First-principles data

| formula | space group | system | theory | result |
|---|---|---|---|---|
| InTe | Fm-3m | W substituting for In, 1 in 16 | DFT-PBEsol | energy of substitution 2.1 eV |
| monoclinic Hf3ZrS5Te3 | #6 | - | r2SCAN+D3(BJ) | cell parameter a 6.489 Å; b-axis length 3.749 Å; lattice constant c 12.68 Å |
| hexagonal Hf4InGeN2 | #187 | neutral v_N center, 32-atom cell | DFT (LDA) | mean density of states in a window of roughly ±0.4 eV centred on EF 0.451 states/eV per atom |
| NiNbO4 | C2/m | - | DFT-r2SCAN | cell parameter a 11.88 Å; b-axis length 3.931 Å; lattice constant c 6.414 Å; theoretical density 5.004 g/cm3; average nearest-neighbor distance 1.845 Å; lattice angle β of the conventional cell 107.2 degrees |
| (11-20)-oriented trigonal KMgSbCl6 surface | #149 | 6.7 Å film | SCAN+rVV10 | ionisation energy 7.5 eV |
| orthorhombic Al4NPAs2 | #25 | neutral v_As center, 32-atom cell, from the pure elements | DFT-PBEsol | energy of formation 2.4 eV |
| AgSnMnTe3 | P21/m | (010) surface, 8.1 Å film | PBEsol+DMFT | largest persistent d-electron local moment in the paramagnet 3.846 μB; largest instantaneous d-shell magnetic moment 3.954 μB |
| Pt4Pd3 | Immm | (010) surface, 3.9 Å film | DFT-PBEsol | mean density of states in a window of roughly ±0.2 eV centred on EF 1.846 states/eV per atom |